[transition-state theory on rev-vdW-DF2//r2SCAN+rVV10] pristine TiN(100), reaction AlHMe2 → C2H6Al* + H* (by C-H scission, on the surface's metal atoms; AlHMe2 = hydridodimethylaluminium) at a full inhibitor layer of butanethiol (bound by BuSH → C4H9S* + ½ H2; 5.6 per nm²), less one molecule per cell,, 10 Pa gas pressure, 1.78 nm² cell (remark: not checked against measurements; assumes that the H is carried off; from a constrained structure, not a true saddle; other bonds change too; the inhibitors move aside, over an unknown barrier; the reference layer relaxed to a lower form; with estimated vibrations): log10(r_net / s⁻¹) per site at 150 °C, competing reactions neglected = -5.9, log10(r_net / s⁻¹) per site at 250 °C, competing reactions neglected = -5.3, log10(r_net / s⁻¹) per site at 350 °C, competing reactions neglected = -4.8
[transition-state theory on rev-vdW-DF2//r2SCAN+rVV10] amorphous HfO2 with 6.7 OH per 100 Å² of surface, reaction O-[C6H12BO2]* + HfCl4 → O-HfCl3* + [C6H12BO2]Cl at a full inhibitor layer of pinacolborane (bound by HBpin + H* → BC6H12O2* + H2; 3.3 per nm²), 10 Pa gas pressure, 1.19 nm² cell (remark: not checked against measurements; a surface atom is drawn up, over an unknown barrier; an unconfirmed saddle; includes a rearrangement of the surface; one patch of a glass that a learned potential made; other bonds change too; the top may be a constrained point on the way into the layer; with estimated vibrations): log10(r_net / s⁻¹) per site at 150 °C, competing reactions neglected = -15.7, log10(r_net / s⁻¹) per site at 250 °C, competing reactions neglected = -13.0, log10(r_net / s⁻¹) per site at 350 °C, competing reactions neglected = -11.1